DFT results

- bond-breaking step that turns adsorbed Ti(NH)Br2 into adsorbed Ti(NH)Br plus bromine adatom on N/Ti-terminated TiN(100): rev-vdW-DF2 Ti-Br distance in the transition state (breaking bond) 3.71 Å, magnitude of the transition state's imaginary frequency (rigid slab) 33 cm-1, net Bader charge on the adsorbate in the transition state -0.79 e, zero-point correction to the forward barrier -0.01 eV
- surface reaction TiBr2(a) → TiBr(a) + Br(a) on the Si termination of TiSi(210) (unit cell axes b < c < a): rev-vdW-DF2 (remark: the saddle has no imaginary mode on a rigid slab) Ti-Br distance in the transition state (breaking bond) 3.99 Å, net Bader charge on the adsorbate in the transition state -0.23 e, zero-point correction to the forward barrier -0.02 eV
- surface reaction TiBr4* + AlI2* → AlBrI2* + TiBr3* on the Al-terminated γ-TiAl(110) surface: rev-vdW-DF2 (remark: further bonds break past the saddle) Ti-Br distance in the transition state (breaking bond) 3.59 Å, Br-Al distance in the transition state (forming bond) 2.44 Å, magnitude of the transition state's imaginary frequency (rigid slab) 11 cm-1, net Bader charge on the adsorbate in the transition state -2.11 e, zero-point correction to the forward barrier -0.01 eV